First-principles data

r²SCAN+rVV10//rev-vdW-DF2 predicts that atomic Si adsorbed on Mo(110) precovered with 7.1 SiCl per nm² (1.12 nm² cell) (remark: the same calculation in rev-vdW-DF2 missed its lab check on clean surfaces) has a formation energy relative to SiH<sub>4</sub>(g) and H<sub>2</sub>(g) of 0.10 eV and an adsorption energy relative to that on the clean surface (positive = destabilized) of 1.29 eV. scalar-relativistic r²SCAN gives an isolated pair of neutral Te and Tl atoms (lowest electronic state found, relative to the separate atoms) (remark: not checked against measurements) an interaction energy at a separation of 0.9 Å of 574.3 eV, an interaction energy at a separation of 1 Å of 364.4 eV and an interaction energy at a separation of 1.1 Å of 232.4 eV. HSE gives N<sub>O</sub> in disilicon dinitride oxide (Cmc2<sub>1</sub>) (charge 0, spin 1/2, about Cs symmetry, nucleus: Si with 4 N at 1.70 to 1.72 Å, 1.7 Å from the atom with the most spin, mean of 2 alike) (remark: the isotropic part lacks core polarization) a ²⁹Si isotropic hf coupling (A<sub>xx</sub> + A<sub>yy</sub> + A<sub>zz</sub>)/3 of 32.7 MHz and an axial spin-dipolar term b of the ²⁹Si A-tensor (A∥ = a<sub>iso</sub> + 2b) of -0.94 MHz. r²SCAN+rVV10 predicts that one N2 molecule in phosphosilicate glass with one P to eight Si (modelled as Si32P4O74) (at one cell's bottleneck, in a ring of 11 Si, 1 P and 12 O atoms, centred 2.09 Å from the nearest atom of the undisturbed glass, closest contact N to O 2.52 Å, at the transition state) (remark: the glass is a bond-switching model) has a harmonic vibrational frequency of the guest's highest mode with the glass atoms frozen of 2490 cm^-1, a 2nd highest harmonic frequency from the guest-only partial Hessian of 280 cm^-1, a harmonic wavenumber ν̃ of the 3rd highest guest mode in a rigid glass matrix of 230 cm^-1, a harmonic vibrational frequency of the guest's 4th highest mode with the glass atoms frozen of 170 cm^-1 and a harmonic vibrational frequency of the guest's 5th highest mode with the glass atoms frozen of 100 cm^-1. r²SCAN+rVV10 predicts that the reaction O-H* + Ta(NMe2)5 → O-Ta(NMe2)4* + HNMe2 (Ta(NMe2)5 = pentakis(dimethylamido)tantalum) on Cu2O(100) with 5.6 bridging OH per nm² (a model of copper's native oxide) (1.43 nm² cell) (remark: not checked against measurements) has a final-state energy with products adsorbed, relative to reactants at infinite separation of -2.12 eV, a reaction energy including product desorption, relative to the separated reactants of -1.19 eV, an annealed-surface reaction energy, separated reactants to separated products of -1.71 eV and a desorption energy of the gaseous by-product of 0.93 eV. r²SCAN ΔSCF on r²SCAN+rVV10 geometries gives a Cl atom (in Cl3HOTa; bonded to Ta; Cl-Ta 2.26 Å) of the adsorbed product of the step O-TaCl4* + H2O → O-TaCl3(OH)* + HCl (earlier: TaCl5 binds at O-H and loses Cl as HCl) on (101) surface of α-cristobalite SiO<sub>2</sub> with a single-silanol density of 4.9 nm⁻² (adsorbate coverage of 0.61 per nm²) (remark: its lab check passed, but had no case like this; the product may have lower forms) a BE(Cl 2p3/2) relative to E<sub>vac</sub> of the surface prior to adsorption (single-line experimental calibration) of 205.50 eV. CCSD(T)//ωB97X-D3(BJ) gives the gas-phase dissociative electron attachment e⁻ + nPrCHO → nPr + HCO⁻ (parent molecule: butanal) (remark: not checked against measurements) a thermochemical threshold at 0 K of 3.22 eV. GGA-PBEsol predicts that v<sub>Si</sub> in dihafnium silicide (I4/mcm) (remark: the same calculation in r2SCAN missed its lab check on diffusion in compounds; a lower path may exist) has a migration barrier in the basal plane of 6.37 eV and an activation enthalpy of diffusion perpendicular to c, ΔH<sub>f</sub> + ΔH<sub>m</sub>, at stoichiometry and 300 °C of 8.95 eV.